DFT results

According to r²SCAN+rVV10 with HSE06 band edges, an I4̄2m Cu₂CdSnTe₄ (001)/C2/m As₂Te₃ (201) stack has a valence offset (film less substrate) of 0.43 eV and a conduction offset (film less substrate) of 0.27 eV.
According to r²SCAN+rVV10 with HSE06 band edges, a Pmn2₁ Ag₃PSe₄ (010)/I4₁22 CdAs₂ (100) stack has a valence offset (film less substrate) of -1.20 eV and a conduction offset (film less substrate) of -0.78 eV.
At the r²SCAN+rVV10 with HSE06 band edges level, a R3̄m RbLaO₂ (0001)/I4/mmm CaO₂ (001) stack shows a valence offset (film less substrate) of 3.62 eV and a conduction offset (film less substrate) of 3.26 eV.
At the r²SCAN+rVV10 with HSE06 band edges level, P63/mmc GaSe(0001) on Pm-3m CsPbF3(110) shows a valence offset (film less substrate) of -0.60 eV.
According to r²SCAN+rVV10 with HSE06 band edges, a Pnna GeAsSe (001)/I4̄ ZnGa₂S₄ (100) stack has a valence offset (film less substrate) of 1.72 eV and a conduction offset (film less substrate) of 0.42 eV.
At the r²SCAN+rVV10 with HSE06 band edges level, an I4̄2m Cu₂WS₄ (001)/I4₁/amd TiO₂ (112) stack shows a valence offset (film less substrate) of 1.91 eV and a conduction offset (film less substrate) of 0.62 eV.
According to r²SCAN+rVV10 with HSE06 band edges, Fm-3m KI(100) on R-3m Ge4As2Te7(0001) has a valence offset (film less substrate) of -1.64 eV and a conduction offset (film less substrate) of 2.91 eV.
According to r²SCAN+rVV10 with HSE06 band edges, an I4₁/a SrMoO₄ (001)/I4₁/a BaWO₄ (001) stack has a valence offset (film less substrate) of 0.14 eV and a conduction offset (film less substrate) of -0.89 eV.